Calculated properties

- InAl3P4 (space group P-43m), Bi on In's site, an ordered alloy: r²SCAN bismuth Bader net charge at a total defect charge of +2 0.80 e, bismuth Bader net charge at a total defect charge of +1 0.81 e, bismuth Bader net charge at a total defect charge of 0 0.82 e